Calculated properties

With B2GP-PLYP-D3(BJ)//ωB97X-D3(BJ), we obtain for dissociative electron attachment to gas-phase SnFBr2 yielding SnBr2⁻ + F (remark: not checked against measurements) a thermochemical onset at 0 K of 1.20 eV.
Calculations on the gas-phase dissociative ionization e⁻ + Ti(NMe2)2(OH) → Ti(NMe2)(OH) + NMe2⁺ + 2 e⁻ with PBE0-D3(BJ)//ωB97X-D3(BJ) (remark: not checked against measurements; a ground state's spin is unsure; the ion is taken intact, though it has a lower isomer) yield a thermochemical onset at 0 K of 12.13 eV.
With r2SCAN-D4//ωB97X-D3(BJ), we obtain for the gas-phase electron-impact dissociative ionization H2NCH2CH2NH2 + e⁻ → NH2CH2CH2⁺ (rearranged) + NH2 + 2e⁻ (parent molecule: ethylenediamine) a thermochemical onset at 0 K of 8.65 eV.
Calculations on the gas-phase dissociative ionization e⁻ + Zn(iPr)2 → Zn(iPr) + iPr⁺ + 2 e⁻ with ωB97M-V//ωB97X-D3(BJ) (remark: not checked against measurements) yield a thermochemical onset at 0 K of 9.76 eV.
Calculations on dissociative electron attachment to gas-phase MoS2 yielding MoS⁻ + S with ωB97M-V//ωB97X-D3(BJ) (remark: not checked against measurements) yield a thermochemical onset at 0 K of 2.93 eV.
With r2SCAN-D4//ωB97X-D3(BJ), we obtain for the gas-phase dissociative ionization e⁻ + guan → (CH3)2CHNC(N(CH3)2)NC(CH3)2⁺ + H + 2 e⁻ (parent molecule: the neutral radical of the N,N'-diisopropyl-2-dimethylamidoguanidinato ligand) (remark: not checked against measurements) a thermochemical onset at 0 K of 8.13 eV.
Calculations on the gas-phase dissociative ionization e⁻ + Ni(CO)2(CNMe) → Ni(CO)(CNMe) + CO⁺ + 2 e⁻ (CNMe: methyl isocyanide) with PBE0-D3(BJ)//ωB97X-D3(BJ) (remark: not checked against measurements) yield a thermochemical onset at 0 K of 15.41 eV.
With B2GP-PLYP-D3(BJ)//ωB97X-D3(BJ), we obtain for the gas-phase ion-pair formation e⁻ + IrCp(CO)(NH3) → IrCp(CO)⁻ + NH3⁺ + e⁻ (remark: not checked against measurements) a thermochemical onset at 0 K of 9.96 eV.
Calculations on the gas-phase dissociative ionization e⁻ + AlMe2(OH2) → AlMe(OH2)⁺ + CH3 + 2 e⁻ with r2SCAN-D4//ωB97X-D3(BJ) (remark: not checked against measurements) yield a thermochemical onset at 0 K of 8.52 eV.
Calculations on the dissociative attachment process e + SCl2 → Cl⁻ + SCl in the gas phase with B2GP-PLYP-D3(BJ)//ωB97X-D3(BJ) (remark: not checked against measurements) yield a thermochemical onset at 0 K of -1.04 eV.
Calculations on the gas-phase dissociative ionization e⁻ + guan → (CH3)2NCNCH(CH3)2⁺ + NiPr + 2 e⁻ (parent molecule: the neutral radical of the N,N'-diisopropyl-2-dimethylamidoguanidinato ligand) with r2SCAN-D4//ωB97X-D3(BJ) (remark: not checked against measurements) yield a thermochemical onset at 0 K of 8.65 eV.
Calculations on the gas-phase ion-pair formation e⁻ + SiMe3(OtBu) → SiMe2(OtBu)⁺ + CH3⁻ + e⁻ with PBE0-D3(BJ)//ωB97X-D3(BJ) (remark: not checked against measurements) yield a thermochemical onset at 0 K of 9.65 eV.